Simulation summary

r²SCAN predicts that an O atom (bonded to 1 In and 3 Zn; 3.22 Å from the defect) at interstitial H (charge +1; as a hydroxyl; nearest metals In at 2.6 Å, In at 2.7 Å, In at 2.7 Å, Zn at 2.7 Å and Zn at 3.6 Å) in amorphous InGaZnO4 with a low mass density of 5.24 g cm⁻³ (remark: such values missed their lab check; a learned potential made the glass; the sign means little, as η is near 1) has a ¹⁷O NMR quadrupolar coupling parameter C_Q of 1.29 MHz and an electric field gradient asymmetry parameter of 0.94.